Simulation summary

With DFT (r2SCAN), we obtain for monoclinic Pt$_5$NiSc$_4$ (#12) a Drude plasma energy ħΩ_p of 3.51 eV, a v$_F$,rms of 3.73 ×10⁵ m/s, a ρλ of 16.1 ×10⁻¹⁶ Ω m², a smallest intraband plasma frequency of 3.00 eV, a max. plasma freq. of 3.95 eV and a product of resistivity and electron mean free path along the most favourable axis of 13.0 ×10⁻¹⁶ Ω m².
With DFT (r2SCAN), we obtain for tetragonal PtIr (#129) a Drude plasma energy ħΩ_p of 7.57 eV, a v$_F$,rms of 5.95 ×10⁵ m/s, a ρλ of 5.38 ×10⁻¹⁶ Ω m², a smallest intraband plasma frequency of 6.61 eV, a max. plasma freq. of 8.01 eV and a product of resistivity and electron mean free path along the most favourable axis of 4.68 ×10⁻¹⁶ Ω m².
With DFT (r2SCAN), we obtain for Mg3HfRh4 (R-3m) a Drude plasma energy ħΩ_p of 5.32 eV, a v$_F$,rms of 6.56 ×10⁵ m/s, a ρλ of 11.7 ×10⁻¹⁶ Ω m², a smallest intraband plasma frequency of 5.03 eV, a max. plasma freq. of 5.45 eV and a product of resistivity and electron mean free path along the most favourable axis of 11.3 ×10⁻¹⁶ Ω m².
Calculations on orthorhombic Pt$_2$Pd$_2$La$_3$Ge$_4$ (#71) with DFT (r2SCAN) yield a Drude plasma energy ħΩ_p of 3.45 eV, a v$_F$,rms of 3.92 ×10⁵ m/s, a ρλ of 17.9 ×10⁻¹⁶ Ω m², a smallest intraband plasma frequency of 2.78 eV, a max. plasma freq. of 4.10 eV and a product of resistivity and electron mean free path along the most favourable axis of 12.5 ×10⁻¹⁶ Ω m².
Calculations on cubic SnZnLa$_2$ (#225) with DFT (r2SCAN) yield a Drude plasma energy ħΩ_p of 3.58 eV, a v$_F$,rms of 4.82 ×10⁵ m/s and a ρλ of 21.6 ×10⁻¹⁶ Ω m².
Calculations on tetragonal Ag$_2$Pd$_4$Sr (#139) with DFT (r2SCAN) yield a Drude plasma energy ħΩ_p of 3.89 eV, a v$_F$,rms of 5.91 ×10⁵ m/s, a ρλ of 20.1 ×10⁻¹⁶ Ω m², a smallest intraband plasma frequency of 3.66 eV, a max. plasma freq. of 4.32 eV and a product of resistivity and electron mean free path along the most favourable axis of 16.1 ×10⁻¹⁶ Ω m².
With DFT (r2SCAN), we obtain for SrPtGe3 (I4mm) a Drude plasma energy ħΩ_p of 4.74 eV, a v$_F$,rms of 7.75 ×10⁵ m/s, a ρλ of 17.9 ×10⁻¹⁶ Ω m², a smallest intraband plasma frequency of 4.18 eV, a max. plasma freq. of 5.00 eV and a product of resistivity and electron mean free path along the most favourable axis of 16.8 ×10⁻¹⁶ Ω m².
With DFT (r2SCAN), we obtain for orthorhombic PdLa$_3$O (#62) a Drude plasma energy ħΩ_p of 2.10 eV, a v$_F$,rms of 2.43 ×10⁵ m/s, a ρλ of 29.1 ×10⁻¹⁶ Ω m², a smallest intraband plasma frequency of 1.99 eV, a max. plasma freq. of 2.26 eV and a product of resistivity and electron mean free path along the most favourable axis of 26.5 ×10⁻¹⁶ Ω m².
With DFT (r2SCAN), we obtain for tetragonal Ga$_2$ZnLa$_5$ (#140) a Drude plasma energy ħΩ_p of 2.06 eV, a v$_F$,rms of 2.34 ×10⁵ m/s, a ρλ of 30.7 ×10⁻¹⁶ Ω m², a smallest intraband plasma frequency of 1.58 eV, a max. plasma freq. of 2.25 eV and a product of resistivity and electron mean free path along the most favourable axis of 26.2 ×10⁻¹⁶ Ω m².
With DFT (r2SCAN), we obtain for monoclinic Ga$_7$Ir$_4$Ca$_3$ (#12) a Drude plasma energy ħΩ_p of 3.83 eV, a v$_F$,rms of 5.13 ×10⁵ m/s, a ρλ of 18.0 ×10⁻¹⁶ Ω m², a smallest intraband plasma frequency of 2.82 eV, a max. plasma freq. of 5.05 eV and a product of resistivity and electron mean free path along the most favourable axis of 10.6 ×10⁻¹⁶ Ω m².
With DFT (r2SCAN), we obtain for monoclinic Pd$_5$B$_2$ (#15) a Drude plasma energy ħΩ_p of 4.20 eV, a v$_F$,rms of 5.31 ×10⁵ m/s, a ρλ of 15.5 ×10⁻¹⁶ Ω m², a smallest intraband plasma frequency of 3.80 eV, a max. plasma freq. of 4.41 eV and a product of resistivity and electron mean free path along the most favourable axis of 14.2 ×10⁻¹⁶ Ω m².
With DFT (r2SCAN), we obtain for tetragonal WTi$_2$Si$_2$ (#127) a Drude plasma energy ħΩ_p of 2.80 eV, a v$_F$,rms of 3.80 ×10⁵ m/s, a ρλ of 24.9 ×10⁻¹⁶ Ω m², a smallest intraband plasma frequency of 2.76 eV, a max. plasma freq. of 2.81 eV and a product of resistivity and electron mean free path along the most favourable axis of 24.1 ×10⁻¹⁶ Ω m².
With DFT (r2SCAN), we obtain for Zr2TaZn (Pmmm) a Drude plasma energy ħΩ_p of 4.75 eV, a v$_F$,rms of 4.45 ×10⁵ m/s, a ρλ of 10.5 ×10⁻¹⁶ Ω m², a smallest intraband plasma frequency of 3.52 eV, a max. plasma freq. of 5.49 eV and a product of resistivity and electron mean free path along the most favourable axis of 7.70 ×10⁻¹⁶ Ω m².
Calculations on LiBaTl4 (Cmcm) with DFT (r2SCAN) yield a Drude plasma energy ħΩ_p of 4.15 eV, a v$_F$,rms of 6.51 ×10⁵ m/s, a ρλ of 20.0 ×10⁻¹⁶ Ω m², a smallest intraband plasma frequency of 3.67 eV, a max. plasma freq. of 4.88 eV and a product of resistivity and electron mean free path along the most favourable axis of 15.5 ×10⁻¹⁶ Ω m².
Calculations on Y3Mg3Rh2Au (P-62m) with DFT (r2SCAN) yield a Drude plasma energy ħΩ_p of 3.31 eV, a v$_F$,rms of 4.04 ×10⁵ m/s, a ρλ of 20.2 ×10⁻¹⁶ Ω m², a smallest intraband plasma frequency of 2.76 eV, a max. plasma freq. of 4.21 eV and a product of resistivity and electron mean free path along the most favourable axis of 12.1 ×10⁻¹⁶ Ω m².
Calculations on Ca3CuZn8 (R3m) with DFT (r2SCAN) yield a Drude plasma energy ħΩ_p of 4.63 eV, a v$_F$,rms of 6.19 ×10⁵ m/s, a ρλ of 15.1 ×10⁻¹⁶ Ω m², a smallest intraband plasma frequency of 4.60 eV, a max. plasma freq. of 4.68 eV and a product of resistivity and electron mean free path along the most favourable axis of 15.1 ×10⁻¹⁶ Ω m².